DFT results

formula	symmetry	theory	theoretical excess of the least direct gap over the band gap by DD-RSH-CAM [eV]
tetragonal Zn₂GeSiAs₄	I-4	DD-RSH-CAM with spin-orbit coupling	0.20
tetragonal Cs₂MgH₄	I4/mmm	DD-RSH-CAM with spin-orbit coupling	0.20
CsAgCl2	Cmcm	DD-RSH-CAM with spin-orbit coupling	0.43
hexagonal ordered W₀.₅Mo₀.₅Se₂	P-6m2	DD-RSH-CAM with spin-orbit coupling	0.00
tetragonal Rb₂SnI₂Br₄	I4/m	DD-RSH-CAM with spin-orbit coupling	0.00
rhombohedral BaSnTe₂	R-3m	DD-RSH-CAM with spin-orbit coupling	0.00
TlInCl2	Fm-3m	DD-RSH-CAM with spin-orbit coupling	0.04
monoclinic Te₂O₅	P2₁	DD-RSH-CAM with spin-orbit coupling	0.22
rhombohedral LiAgBr₂	R-3m	DD-RSH-CAM with spin-orbit coupling	0.18
CsK2Sb	Fm-3m	DD-RSH-CAM with spin-orbit coupling	0.00
Si2O3	R-3c	DD-RSH-CAM	0.09
ZnCN2	I-4m2	DD-RSH-CAM with spin-orbit coupling	0.63
orthorhombic BaHgSnS₄	Ama2	DD-RSH-CAM with spin-orbit coupling	0.00
trigonal LiBaAgS₂	P3m1	DD-RSH-CAM with spin-orbit coupling	0.00
Li2BeH4	I-4	DD-RSH-CAM	0.65
tetragonal Li₂HgSnTe₄	I-4	DD-RSH-CAM with spin-orbit coupling	0.00